Simulation summary

N2PCl (P3m1)
functional: rev-vdW-DF2
density: 3.461 g/cm³
mean distance to the nearest neighbour: 2.008 Å
lattice constant a: 2.808 Å
lattice constant c: 19.90 Å
mean distance from the N site to its first shell of neighbours: 1.960 Å

gallium nitride
functional: PET-MAD-S 1.6 (machine-learned potential)
lowest optical phonon at the zone centre (negative if imaginary): 142.0 cm⁻¹

orthorhombic Sr2SnZrO6 (Amm2), 4 GPa
functional: PBE
lattice constant a: 8.174 Å
lattice constant b: 5.826 Å
lattice constant c: 5.826 Å
density: 5.759 g/cm³
mean distance to the nearest neighbour: 2.210 Å
shortest distance from Sr to its first shell of neighbours: 2.873 Å

tetragonal CeAgCuGe2 (I-4m2), +1% (001) biaxial strain, out-of-plane dimension fixed
functional: PBE
remark: doubtful
density of states within about 0.2 eV of the Fermi level: 1.603 states/eV per atom
spin polarisation near the Fermi level: 78.90 %